According to r2SCAN, breathing pyrochlore CuInCr4Se8 (remark: without LO-TO splitting) has a highest Γ-point phonon frequency of 292 cm-1.